Computed values

Within r²SCAN, PbHfSiO5 [C2/c] (on the lattice of CaHfSiO5) is found to have a calculated bandgap energy of 3.8 eV.
NiPtGe2 [P21/m] (fixed CoNiGe2 cell) was studied in HSE, where its calculated bandgap energy equals 0.0 eV.
Within r²SCAN, La6BiSbO6 [Cm] is found to have a calculated bandgap energy of 0.8 eV.
KHI2 [R-3m] was studied in GGA-PBEsol, where its calculated bandgap energy equals 3.9 eV.
As measured, NbO2 (I41/a) has a band gap of 0.88 eV. Within r²SCAN, NbO2 [Pbca] is found to have a calculated bandgap energy of 0.0 eV.
Within r2SCAN+D3(BJ), silver(II) hexafluoroantimonate [P-1] (under biaxial strain of +1.6% in the (001) plane, other dimensions fixed) is found to have a calculated bandgap energy of 0.0 eV.
Li2ZnSiS2Te2 [C2] was studied in WC, where its calculated bandgap energy equals 1.7 eV.
In experiments on unstrained Se (trigonal), the band gap is 1.8 eV (300 K, direct). elemental selenium [C2221] (uniaxial strain ε = +0.5% along [100]) was studied in HSE06+D3(BJ), where its calculated bandgap energy equals 1.6 eV.